Simulation summary

Q: What does mBEEF give for the (110) Ti2FePt surface (space group P4/mmm) (film 10.1 angstroms in thickness) (remark: doubtful: it includes the strain energy of another functional's geometry)?
A: The surface energy per unit area is 2.2 J/m^2.

Task: estimate the HSE06 result for the (110) Ba3Au4Cu2 surface (space group C2/m) (film 8.5 angstroms in thickness) (remark: doubtful: it includes the strain energy of another functional's geometry).
Answer: surface energy per unit area 0.6 J/m^2

Q: What does vdW-DF3-opt2 give for the (11-20) surface of Ga4BAs3Sb2 (space group R3m) (8.0 Å film) (remark: doubtful: it includes the strain energy of another functional's geometry)?
A: The surface energy per unit area is 0.7 J/m^2.

Task: estimate the PET-OMAD-S (machine-learned potential) result for the (100) Ba6Au2Al surface (space group Fmmm) (film 11.4 angstroms in thickness).
Answer: surface energy per unit area 0.3 J/m^2